DFT results

Q: What does DFT (LDA) give for ZnPbPAs in P3m1, no. 156?
A: The calculated Eg is 0.00 eV.

Task: estimate the DFT-PBE result for double perovskite Na2LiAlH6 (uniaxially strained by -1% along [110]).
Answer: calculated Eg 2.72 eV

Task: estimate the WC result for GeNiSi in F-43m, no. 216 (cell parameters taken from CoNiSi).
Answer: calculated Eg 0.00 eV

Q: What does PW91 give for InBAsSb in P3m1, no. 156?
A: The calculated Eg is 0.00 eV.